Computed values

| Formula | Theory | Remark | Energy change per atom on transferring metal from its unstrained bulk to monolayer 2 [eV] |
|---|---|---|---|
| coherently strained Cu film on bare cubic TaN(100) | r2SCAN+rVV10 | this method missed its lab check on wetting; depends on the slab's thickness, as the crystal is unstable; includes a change of the substrate itself; a soft, vacancy-free slab, unlike the real crystal | -0.49 |